{"compound": "Sc4Pt2AgZn", "space_group": "R-3m", "system": "neutral Sc-on-Pt antisite, 32-atom cell", "method": "HSE06", "density of states within about 0.4 eV of the Fermi level [states/eV per atom]": 0.498}
{"compound": "As2Cu4Sr", "space_group": "P42/mnm, tetragonal", "system": "neutral As_i center, calculated in a cell of 28 atoms", "method": "AM05", "density of states within about 0.4 eV of the Fermi level [states/eV per atom]": 0.287}
{"compound": "NbW3C4", "space_group": "Fmm2", "method": "BEEF-vdW", "density of states within about 0.4 eV of the Fermi level [states/eV per atom]": 0.384}
{"compound": "C4MoSiTi2", "space_group": "P3m1, trigonal", "system": "B_C center (next to 1 Si and 3 Ti), substitution level 1/16", "method": "r²SCAN", "density of states within about 0.4 eV of the Fermi level [states/eV per atom]": 0.372}
{"compound": "CoNb3RhV3", "space_group": "R3, rhombohedral", "method": "LDA (VWN)", "density of states within about 0.4 eV of the Fermi level [states/eV per atom]": 1.101}
{"compound": "Cu5Pd2Rh", "space_group": "Fmmm, orthorhombic", "system": "Pt_Rh center, substitution level 1/4", "method": "LDA", "density of states within about 0.4 eV of the Fermi level [states/eV per atom]": 0.850}
{"compound": "CuHfMgZn", "space_group": "F-43m, cubic", "system": "neutral V_Mg center, calculated in a cell of 32 atoms", "method": "PBEsol", "density of states within about 0.4 eV of the Fermi level [states/eV per atom]": 0.387}
{"compound": "C3HfTa2V", "space_group": "R3m, rhombohedral", "system": "neutral Vac_C center (next to 6 Ta), calculated in a cell of 28 atoms", "method": "HSE06", "density of states within about 0.4 eV of the Fermi level [states/eV per atom]": 0.324}
{"compound": "Al8Fe4Nd", "space_group": "I4/mmm, tetragonal", "method": "HSE06", "density of states within about 0.4 eV of the Fermi level [states/eV per atom]": 0.320, "spin polarisation near the Fermi level [%]": -25.93, "largest spin moment on one atom [μB]": 2.968}
{"compound": "Bi2F2OSr2Ti2", "space_group": "Fmmm, orthorhombic", "system": "Sb_Bi center, substitution level 1/8", "method": "r²SCAN", "remark": "doubtful: the cell's symmetry or starting geometry may have kept it from a lower structure", "density of states within about 0.4 eV of the Fermi level [states/eV per atom]": 0.331}
{"compound": "2H-tantalum(IV) selenide", "system": "Cu_Ta center, substitution level 1/8", "method": "PBEsol+SOC", "density of states within about 0.4 eV of the Fermi level [states/eV per atom]": 0.519}
{"compound": "MoCo2Al", "space_group": "Fm-3m", "system": "neutral Al-on-Co antisite, 32-atom cell", "method": "BEEF-vdW", "density of states within about 0.4 eV of the Fermi level [states/eV per atom]": 0.805, "spin polarisation near the Fermi level [%]": 22.98, "net spin moment of the cell [μB]": 23.39, "largest spin moment on one atom [μB]": 1.435}
{"compound": "L10 CoPt", "system": "Ir_Pt center, 6.25% Ir doping", "method": "HISS", "remark": "doubtful: it relaxed to a cell whose proportions differ from the given one's by over 8%", "density of states within about 0.4 eV of the Fermi level [states/eV per atom]": 0.259, "spin polarisation near the Fermi level [%]": -30.06, "net spin moment of the cell [μB]": 44, "largest spin moment on one atom [μB]": 2.605}
{"compound": "Al2Mg3Pd4", "space_group": "P-3m1, trigonal", "system": "neutral Mg_Al center, calculated in a cell of 36 atoms", "method": "r2SCAN+SOC", "density of states within about 0.4 eV of the Fermi level [states/eV per atom]": 0.358}
{"compound": "Bi3IrO7", "space_group": "Cmcm, orthorhombic", "system": "Cl_O center (site 2 of 4), substitution level 1/28", "method": "AM05", "density of states within about 0.4 eV of the Fermi level [states/eV per atom]": 0.346}
{"compound": "orthorhombic lanthanum titanium trioxide", "system": "H_O center (4-fold site), substitution level 1/24", "method": "BEEF-vdW", "density of states within about 0.4 eV of the Fermi level [states/eV per atom]": 0.551}
{"compound": "ordered Ta0.75Nb0.25Ru", "space_group": "P4/mmm, tetragonal", "method": "r²SCAN", "density of states within about 0.4 eV of the Fermi level [states/eV per atom]": 0.769}
{"compound": "Al2As2In3N3", "space_group": "Cm, monoclinic", "system": "neutral V_N center (site 2 of 3), calculated in a cell of 30 atoms", "method": "r²SCAN", "density of states within about 0.4 eV of the Fermi level [states/eV per atom]": 0.185}
{"compound": "AlMo5Nb6", "space_group": "Immm, orthorhombic", "method": "r²SCAN", "density of states within about 0.4 eV of the Fermi level [states/eV per atom]": 0.616}
{"compound": "A15 Zr3Au", "space_group": "Pm-3n", "method": "PBEsol", "density of states within about 0.4 eV of the Fermi level [states/eV per atom]": 1.035}
{"compound": "ordered Ta0.5Nb0.5As0.125P0.875", "space_group": "Cm, monoclinic", "system": "Hf_Ta center (site 2 of 4), substitution level 1/8", "method": "optB86b-vdW", "density of states within about 0.4 eV of the Fermi level [states/eV per atom]": 0.340}
{"compound": "AsCrMn", "space_group": "P4/nmm, tetragonal", "system": "vanadium at the Mn position, substitution level 1/8", "method": "r²SCAN", "density of states within about 0.4 eV of the Fermi level [states/eV per atom]": 0.651, "spin polarisation near the Fermi level [%]": -6.85, "net spin moment of the cell [μB]": 0.979, "largest spin moment on one atom [μB]": 3.490}
{"compound": "Ge2Si5Sn5", "space_group": "P3m1, trigonal", "method": "r²SCAN", "density of states within about 0.4 eV of the Fermi level [states/eV per atom]": 0.079}
{"compound": "NbPt9Zn2", "space_group": "P4/mmm, tetragonal", "system": "neutral V_Pt center (site 3 of 4), calculated in a cell of 24 atoms", "method": "HSE06", "density of states within about 0.4 eV of the Fermi level [states/eV per atom]": 0.504}